## MoBr4(ads) → MoBr3(ads) + Br(ads) on MoSi2(112) (tetragonal, Si termination, I precoverage 5.6 nm⁻²), A = 1.24 nm²
rev-vdW-DF2 results
remark: the surface itself rearranges; the layer rearranges into a higher form than its reference, and a lower one may exist; the search may have missed a lower arrangement of the layer
dTS(Mo-Br), breaking bond: 3.38 Å
absolute value of the transition-state imaginary frequency, frozen slab: 22 cm^-1
transition-state net Bader charge of the adsorbate: -1.15 e
ZPE correction to Ea,fwd: 0.00 eV